DFT results

added chlorine atom in amorphous W36Si14N50, in one cell, at the most stable site, with nearby atoms W 2.51, N 2.67, N 2.69, W 2.72, N 2.82 Å away; r2SCAN (remark: a learned potential made the glass); vibrational frequency of Cl in the fixed host (lowest of three modes) 151 cm⁻¹; vibrational frequency of Cl in the fixed host (middle of three modes) 233 cm⁻¹; vibrational frequency of Cl in the fixed host (highest of three modes) 273 cm⁻¹
added chlorine atom in amorphous Al60Ti40, in one simulation cell, at the energetically most favorable site, 2.42, 2.45, 2.45 and 2.50 Å from neighboring Ti atoms; r2SCAN (remark: a most stable site has a host atom moved to another place, and a lower one may have been missed; a learned potential made the glass); vibrational frequency of Cl in the fixed host (lowest of three modes) 173 cm⁻¹; vibrational frequency of Cl in the fixed host (middle of three modes) 227 cm⁻¹; vibrational frequency of Cl in the fixed host (highest of three modes) 288 cm⁻¹